DFT results

MACE-MPA-0 (machine-learned potential) predicts that tetragonal ordered RuGe0.5Si0.5 [P4/mmm] (remark: without LO-TO splitting) has a highest Γ-point phonon frequency of 352 cm^-1.
When Sn (I41/amd) is measured, the highest zone-centre phonon is 126.6 cm⁻¹ (β-Sn, Γ5 mode, zero-pressure value of fit to pressure data, Raman spectroscopy). SevenNet-0 (machine-learned potential) predicts that beta-Sn (remark: without LO-TO splitting) has a highest Γ-point phonon frequency of 87 cm^-1.
DFT (PBEsol) gives trigonal InAuCuSn [P3m1] (remark: without LO-TO splitting) a highest Γ-point phonon frequency of 208 cm^-1.
DFT (PBE) gives ZrTaAl2 [P4/mmm] (remark: without LO-TO splitting) a highest Γ-point phonon frequency of 303 cm^-1.